Calculated properties

LDA on r²SCAN+rVV10 geometries gives a polar o-phase (Pca21) Hf0.5Zr0.5O2 (001) film with 6 layers of metal ions and vacuum on both sides (polar c axis, alternating Hf and Zr planes, 1 H2O adsorbed on each surface per 26 Å² cell, surfaces labeled by the as-cut polarization) (remark: not checked against measurements; the film left that phase as it relaxed, and what it became depends on the search) a surface excess energy per unit area relative to the parent crystal and gaseous H2O at 0 K, averaged over both sides of 0.395 J/m2 and an E_form from bulk monoclinic P21/c and free molecular H2O at 0 K of 152.6 meV per cation. PBEsol on r²SCAN+rVV10 geometries gives a free-standing (101) film of 8 cation layers cut from polar orthorhombic (Pca21) ZrO2 (polar axis c, with 5 H2O taken up on each face per 37 Å² cell) (remark: not checked against measurements; includes the effect of the field from its faces' net charge; it may have no barrier to the lower form; only metastable) a surface excess energy per unit area relative to the parent crystal and gaseous H2O at 0 K, averaged over both sides of -0.749 J/m2 and an E_form from bulk monoclinic P21/c and free molecular H2O at 0 K of -164.3 meV per cation. PBEsol on r²SCAN+rVV10 geometries predicts that a T-phase (P42/nmc) HfO2 (001) film with 4 layers of metal ions and vacuum on both sides (indexed using lattice constants 3.6 × 3.6 × 5.2 Å, uncoated, variable-cell relaxation in plane, as-cut area basis) (remark: not checked against measurements; the film left that phase as it relaxed, and what it became depends on the search) has a surface excess energy per unit area relative to the parent crystal, averaged over both sides of 0.791 J/m2. LDA on r²SCAN+rVV10 geometries predicts that a free-standing (110) film of 10 cation layers cut from rock salt (Fm-3m) GaN (2×2 cell, with 3 H2O taken up on each face per 50 Å² cell) (remark: not checked against measurements; the film's outer layers changed phase) has a surface excess energy per unit area relative to the parent crystal and gaseous H2O at 0 K, averaged over both sides of -1.609 J/m2 and an energy relative to bulk wurtzite (P63mc) and isolated H2O at 0 K of 619.8 meV per cation. one-shot HSE06 on r²SCAN+rVV10 orbitals and geometries predicts that an unsupported (0001) film of hexagonal (P-3m1) La2O3, 4 cation layers thick (3.9 × 3.9 × 6.1 Å cell setting, 2×2 lateral supercell, uptake of 3 HF per 53 Å² of each surface) (remark: not checked against measurements; the film left that phase as it relaxed, and what it became depends on the search; the phase may yet survive in DFT) has a surface excess energy per unit area relative to the parent crystal and gaseous HF at 0 K, averaged over both sides of -1.180 J/m2, an excess energy over bulk hexagonal (P-3m1) and gas-phase HF at 0 K of -492.1 meV per cation and a mean HF uptake energy per molecule, relative to the adsorbate-free film (negative if downhill) of -2.115 eV.